Computed values

Crystal & Symmetry & Functional & Result \\
\hline
Cd₂SrP₂ & P3̄m1 & GGA-PBE & density 5.11 g/cm³; energy above competing phases -107 meV/atom; cohesive energy 2.63 eV/atom \\
CrMgK₂F₆ & P4/mmm & PBE+U & density 3.09 g/cm³ \\
PbCs₂Te₂ & Cmc2₁ & GGA-PBE & density 4.62 g/cm³; cohesive energy 2.66 eV/atom \\
Ti₂PdS₄ & Cm & r2SCAN meta-GGA & density 4.13 g/cm³; energy above competing phases 57 meV/atom; cohesive energy 4.87 eV/atom \\